First-principles data

r²SCAN on HSE06 geometries run on diamond-cubic Ge (Fd-3m), Co on Ge's site, at the measured lattice, charge 0, spin 1/2, about C3v symmetry, nucleus: Ge with 1 Co at 2.38 Å and 3 Ge at 2.44 to 2.47 Å, 2.38 Å from the atom with the most spin, mean of 3 alike (remark: may be spin-contaminated; the isotropic part lacks core polarization) finished: isotropic component of the germanium-73 hyperfine tensor = 2.22 MHz, b(⁷³Ge) (hyperfine tensor with A∥ = a + 2b) = 4.76 MHz